Calculated properties

DFT-HSE06 predicts that La2AuZnAg2 (Cm) has a density of states within about 0.4 eV of the Fermi level of 0.590 states/eV per atom.
DFT-PBEsol gives BaCd<sub>2</sub>Ge<sub>2</sub> (Fmmm, no. 69) a density of states within about 0.4 eV of the Fermi level of 0.316 states/eV per atom and a highest zone-centre vibration of the computed cell of 216.6 cm⁻¹.
DFT-HSE06 predicts that Zr<sub>6</sub>In<sub>3</sub>CAs<sub>2</sub> (Cm, no. 8) has a density of states within about 0.4 eV of the Fermi level of 0.373 states/eV per atom and an energy of mixing from Zr2InAs and Zr2InC in the R3m structure of 43.7 meV/atom.
r²SCAN+rVV10 predicts that WPt<sub>4</sub>Pd (Pmmm, no. 47) has a density of states within about 0.4 eV of the Fermi level of 0.825 states/eV per atom.
DFT-PBEsol predicts that In3Au3AlAs7 (R3m) (on the lattice of In3Ga3AlAs7) has a density of states within about 0.4 eV of the Fermi level of 0.450 states/eV per atom.
DFT (LDA) predicts that CaZrNb<sub>2</sub>B<sub>8</sub> (Immm, no. 71) has a density of states within about 0.4 eV of the Fermi level of 0.161 states/eV per atom.
DFT (LDA) predicts that Sc<sub>8</sub>CoIr (P-1, no. 2) has a density of states within about 0.4 eV of the Fermi level of 1.210 states/eV per atom.
BEEF-vdW predicts that HfTa3Pd2Si4 (Cm) has a density of states within about 0.4 eV of the Fermi level of 0.329 states/eV per atom and an energy of mixing from Hf2PdSi2 and Ta2PdSi2 in the Immm structure of -10.73 meV/atom.